First-principles data

1. alpha-calcium difluoride(3 1 1) surface, 9.7 Å film: DFT (PBE) (remark: doubtful: it includes the strain energy of another functional's geometry) surface energy 1.09 J/m2; vs expt.: CaF2 (Fm-3m): surface energy = 0.45 J/m² (298 K)
2. indium gallium aluminum phosphide (InGa2AlP4) [#8], (0 1 0)-oriented surface, 9.9 Å film: PBE+D3(BJ) (remark: doubtful: it includes the strain energy of another functional's geometry) surface energy 0.97 J/m2
3. tetragonal WSi2 [I4/mmm], (001) surface, 3.9 Å film: DFT (PBEsol) surface energy 2.68 J/m2
4. tetragonal moly disilicide(0 0 1) surface, 15.6 Å film: DFT (PBEsol) surface energy 2.62 J/m2
5. strontium copper arsenide (SrCu2As2) [#139], (1 0 1)-oriented surface, 3.9 Å film: RPBE (remark: doubtful: it includes the strain energy of another functional's geometry) surface energy 0.63 J/m2
6. cobalt monoboride (CoB) [#62], (0 0 1)-oriented surface, 7.8 Å film: DFT (PBE) surface energy 3.09 J/m2
7. rhombohedral elemental bismuth(11-20) surface [#166], 13.7 Å film: DFT-LDA surface energy 0.55 J/m2; vs expt.: Bi (phase not stated): mean surface energy = 0.55 J/m² (523 K, approximate value)
8. HfZrO4 [P21], (001) surface, 5.2 Å film: DFT (PBE) (remark: doubtful: it includes the strain energy of another functional's geometry) surface energy 2.12 J/m2
9. FeB-type MnB [Pnma], (001) surface, 4.1 Å film: DFT-LDA (remark: doubtful: it includes the strain energy of another functional's geometry) surface energy 3.71 J/m2
10. Ru3Ga intermetallic [#194], (0001)-oriented surface, 4.3 Å film: MACE-MPA-0 (machine-learned potential) surface energy 1.84 J/m2
11. WMo intermetallic [#12], (1 0 0)-oriented surface, 13.3 Å film: r2SCAN+SOC (remark: doubtful: it includes the strain energy of another functional's geometry) surface energy 3.27 J/m2
12. fluorite-type AuGa2(1 1 1) surface, 10.5 Å film: DFT (r2SCAN) (remark: doubtful: it includes the strain energy of another functional's geometry) surface energy 0.75 J/m2
13. L10 NiCu [P4/mmm], (110) surface, 3.5 Å film: DFT (PBEsol) surface energy 2.22 J/m2
14. RbFeS2 [C2/c], (001) surface, 7.2 Å film: PET-OMat-S (machine-learned potential) surface energy 0.38 J/m2
15. Fe2P-type Pt2Ge(10-10) surface, 5.9 Å film: DFT (PBE) surface energy 1.31 J/m2
16. indium gallium nitride (InGaN2) [#31], (1 0 0)-oriented surface, 10.0 Å film: PET-MAD-S 1.6 (machine-learned potential) surface energy 1.43 J/m2
17. PtAu intermetallic [#187], (11-20)-oriented surface, 12.5 Å film: DFT-LDA surface energy 2.13 J/m2
18. δ-titanium mononitride(1 1 0) surface, 10.4 Å film: DFT (PBE) (remark: doubtful: it includes the strain energy of another functional's geometry) surface energy 2.68 J/m2
19. yttrium scandium indium nitride (YSc2InN4) [#139], (1 0 0)-oriented surface, 9.3 Å film: RPBE (remark: doubtful: it includes the strain energy of another functional's geometry) surface energy 0.73 J/m2
20. Hf3S4 [C2/m], (001) surface, 16.9 Å film: DFT (PBEsol) surface energy 0.55 J/m2
21. cesium rubidium selenide (CsRbSe) [#129], (1 0 0)-oriented surface, 8.6 Å film: PET-OMAD-S+D3(BJ) (machine-learned potential) surface energy 0.36 J/m2
22. Fe2Co intermetallic [#69], (0 1 0)-oriented surface, 7.9 Å film: DFT (PBEsol) surface energy 2.75 J/m2
23. wurtzite GaAs [P63mc], (10-10) surface, 13.9 Å film: DFT-LDA (remark: doubtful: it includes the strain energy of another functional's geometry) surface energy 0.69 J/m2; vs expt.: GaAs (F-43m): surface energy = 0.73 J/m² (single crystal, (110) face, indentation bend fracture)
24. Al2PAs(11-20) surface [#160], 9.9 Å film: PBE+D3 (remark: doubtful: it includes the strain energy of another functional's geometry) surface energy 0.99 J/m2